DFT results

We ran r2SCAN+U on EuMn7O12 (Im-3) and found that its reflectivity at 450 nm is 13 %, its reflectivity at 550 nm is 12 %, its reflectivity at 633 nm is 12 % and its reflectivity at 650 nm is 13 %. When CoCr(BO3)2 (R-3) is calculated with r2SCAN+U, the distance to the convex hull is 30 meV atom⁻¹ and the calculated density is 4.57 g/cm³. We ran r²SCAN on Ti₈SnBi₂ (C2/m) and found that its largest sphere-integrated spin magnetic moment is 1.09 Bohr magnetons. When Cr₂Al₃ (P4₁32) is calculated with HSE06, the computed band-gap energy is 0.00 eV. We ran r²SCAN on Ba3ZnB5O10(PO4) (Pmn21) and found that its effective mass of electrons is 0.60 m₀. We ran r²SCAN on Sr₂Pd₄Ga₃Ge (P4̄m2) and found that its V_zz(Sr) is 0.50 ×10²¹ V/m², its η_Q(Sr) is 0.97, its magnitude of e²qQ/h at the Sr site is 3.67 MHz, its highest Sr NQR frequency is 0.562 MHz, its V_zz(Ge) is -6.09 ×10²¹ V/m² and its η_Q(Ge) is 0.00. When Mg₃Ni₄Ga (I4/mmm) is calculated with r²SCAN, the nearest-neighbour bond length d(Mg–Ni) is 2.52 angstrom and the nearest-neighbour bond length d(Ni–Ga) is 2.52 angstrom. We ran r²SCAN on V₁₂Pt₃Ga (Pmmm) and found that its E_form is -0.44 eV/atom. We ran r²SCAN on Ba₂Au₃AlSn₄ (P4̄m2) and found that its barium 5d density of states at the Fermi energy per eV per barium atom is 0.33, its gold 5d density of states at the Fermi energy per eV per gold atom is 0.11, its aluminum 3p density of states at the Fermi energy per eV per aluminum atom is 0.15, its tin 5s density of states at the Fermi energy per eV per tin atom is 0.054 and its tin 5p density of states at the Fermi energy per eV per tin atom is 0.46. When RbH₂I₃O₉ (P1) is calculated with HSE06, the computed direct gap E_g^dir is 4.84 eV, the computed band gap including spin-orbit coupling is 4.74 eV and the computed lowest direct bandgap including spin-orbit interaction is 4.75 eV. When Cs₂AcPu₂O₇ (P1) is calculated with HSE06, the computed direct gap E_g^dir is 2.53 eV. We ran r2SCAN+U on Na2Pu2O7 (C2/m) and found that its average partial charge on sodium by Bader partitioning is 0.91 e, its average partial charge on plutonium by Bader partitioning is 2.66 e and its average partial charge on oxygen by Bader partitioning is -1.02 e. When La₈CuAg₂ (C2/m) is calculated with r²SCAN, the lanthanum 5d density of states at the Fermi energy per eV per lanthanum atom is 0.93, the lanthanum 4f density of states at the Fermi energy per eV per lanthanum atom is 0.11, the copper 3d density of states at the Fermi energy per eV per copper atom is 0.12 and the silver 4d density of states at the Fermi energy per eV per silver atom is 0.052. We ran r²SCAN on Ta₄Nb₃Rh (P4/mmm) and found that its average partial charge on tantalum by Bader partitioning is 0.23 e, its average partial charge on niobium by Bader partitioning is 0.13 e and its average partial charge on rhodium by Bader partitioning is -1.32 e. We ran r²SCAN on WTe₃O₁₂ (P1̄) and found that its effective mass of electrons is 0.78 m₀. We ran r²SCAN on epsilon-Fe2N-type ditungsten carbide and found that its reflectivity at 450 nm is 50 %, its reflectivity at 550 nm is 51 %, its reflectivity at 633 nm is 52 % and its reflectivity at 650 nm is 53 %.